DFT results

| formula | symmetry | method | remark | result |
|---|---|---|---|---|
| Dy2AlGe2 | P4/mbm | r²SCAN | - | interband ε2 averaged over 800–2500 nm 23 |
| LiSb4F13 | I-4 | r²SCAN | - | energy above the convex hull 34 meV/atom; cohesive energy Ec 3.82 eV per atom; theoretical density 4.66 g/cm3; formation energy per atom including spin-orbit coupling -2.520 eV per atom |
| W2Cr | Cmcm | r²SCAN | - | volume 14 Å3/atom |
| Na2Ni5O10 | P-1 | r2SCAN+U | - | principal EFG component Vzz at the Na site -1.19 ×10²¹ V/m²; asymmetry parameter of the electric field gradient at Na 0.26; magnitude of the Na quadrupole coupling constant 3.00 MHz; highest NQR transition frequency for Na 1.51 MHz |
| NiPdCu4 | P4/mmm | r²SCAN | - | N(EF) 0.35 per eV per atom |
| iron tetraphosphide | P21/c | r²SCAN | - | effective mass of holes at an angle of 22° to [10−1] 0.60 m_e; hole mass along the b-axis 0.80 m_e; m*h (∥ [101]) 1.2 m_e |
| Sc5Ge2Bi2 | Cmce | r²SCAN | - | incompressibility 73 GPa |
| K3TeO3F3 | R3 | r²SCAN | - | band gap pressure coefficient 83.4 meV/GPa; computed band gap volume deformation potential -2.95 eV; computed direct-gap volume deformation potential aV -3.06 eV; modulus of hydrostatic compression 35.4 GPa |
| Rb6Zn2O5 | C2/m | r²SCAN | - | NN Zn–O separation 1.87 angstrom; NN Rb–O separation 2.71 angstrom |
| Be4B6O12S | I-43m | r²SCAN | - | principal EFG component Vzz at the Be site -0.012 ×10²¹ V/m²; asymmetry parameter of the electric field gradient at Be 0.00; magnitude of the Be quadrupole coupling constant 0.015 MHz; highest NQR transition frequency for Be 0.007 MHz; principal EFG component Vzz at the B site 0.022 ×10²¹ V/m²; asymmetry parameter of the electric field gradient at B 0.00 |
| MgAu6In | Amm2 | r²SCAN | - | magnitude of the In quadrupole coupling constant 10.2 MHz; highest NQR transition frequency for In 1.65 MHz |
| MgPtTe2 | Immm | r2SCAN+rVV10 | metallic, and in good metals electrons carry most of the heat | B/G ratio 1.46; speed of longitudinal sound waves 2.79 km s⁻¹; sound velocity vT (shear mode) 1.67 km s⁻¹; average sound velocity 1.84 km s⁻¹; θ_Debye 183 K; minimal lattice thermal conductivity (k_min) 0.38 W/m·K |
| CsMnSeBr6 | P1 | r2SCAN+U+rVV10 | - | average Bader volume of Cs 38.5 Å³; average Bader volume of Mn 14.6 Å³; average Bader volume of Se 21.1 Å³; average Bader volume of Br 37.3 Å³ |
| NaPb2YBr8 | P2/m | r2SCAN shifted to the HSE06 gap + spin-orbit coupling | - | RI at 589 nm (38° from the c axis) 2.13; n(589 nm) at 39° from the a axis 2.15; index of refraction for b-polarized light (589 nm) 2.15 |
| Rb4NpSe5 | I4 | r2SCAN+rVV10 | - | net magnetization 0.032 T; Fermi-level spin polarization 100 % |
| Y2Pd12Si7 | P-3 | r²SCAN | metallic, and in good metals electrons carry most of the heat | B/G ratio 2.65; speed of longitudinal sound waves 5.42 km s⁻¹; sound velocity vT (shear mode) 2.72 km s⁻¹; average sound velocity 3.05 km s⁻¹; θ_Debye 363 K; minimal lattice thermal conductivity (k_min) 0.97 W/m·K |
| RaMgSi | P4/nmm | r²SCAN | - | C_abs/V of a small sphere in water (400–700 nm) 11 μm²/μm³; C_abs/V of a small sphere in water (700–1350 nm) 1.7 μm²/μm³ |
| ordered Mg0.75Zn0.25Pt3 | P4/mmm | r²SCAN | - | unscreened free-carrier plasma energy ħω_p 5.84 eV; smallest principal Drude plasma energy ħω_p 5.49 eV; energy of the lowest plasmon mode 20.20 eV; −ε1/ε2 at 633 nm 0.31; total solar absorptance of an opaque surface 30 %; VLT (10 nm film) 16 % |
| BaNpCl6 | R-3 | r2SCAN+U | - | energy above the convex hull 2 meV/atom; theoretical density 3.64 g/cm3 |
| SrRuAl4 | Pmma | r²SCAN | - | reflectance dip wavelength 710 nm; reflectance at the dip 40 % |
| barium zincate | P3121 | HSE | - | computed minimum direct band gap 3.96 eV; computed Eg (with SOC) 3.93 eV |
| ordered GeTe0.5Se0.25S0.25 | Fmm2 | r2SCAN+rVV10 | - | volume 25 Å3/atom |
| Tl2CuMnBr5 | Cmc21 | r2SCAN+U+rVV10 | - | number of electrons in occupied 6s states per Tl atom 1.9; centroid of the occupied Tl 6s PDOS (E_VBM = 0) -4.74 eV; number of electrons in occupied 6p states per Tl atom 0.9; number of electrons in occupied 3d states per Cu atom 9.9; centroid of the occupied Cu 3d PDOS (E_VBM = 0) -0.85 eV; number of electrons in occupied 3d states per Mn atom 5.2 |
| α-lithium gallate | - | r²SCAN | - | m*_DOS (electrons) 0.43 m_e; conduction band effective density of states Nc at room temperature 7.1e+18 cm^-3; energy separation to the next conduction band 2.93 eV; hole effective mass 1.6 m_e; density-of-states mass md* for holes 11 m_e; hole effective density of states (Nv) at room temperature 8.8e+20 cm^-3 |